DFT results

Na2PbI4 (Cmmm, #65), (001) biaxial strain, ε = -1.2% by DFT-PBEsol → theoretical bandgap 2.66 eV
YAgOSe (R-3m, #166) by DFT (LDA) (remark: without LO-TO splitting) → highest Γ-point phonon frequency 487 cm^-1
Ti2ZnN (Cmcm, #63) by DFT-r2SCAN → D(E) averaged from about 0.4 eV below to about 0.4 eV above EF 0.510 states/eV per atom
PtCu2Al (F-43m, #216) by DFT (LDA) (remark: doubtful: it includes the strain energy of another functional's geometry) → formation energy per atom -0.44 eV atom⁻¹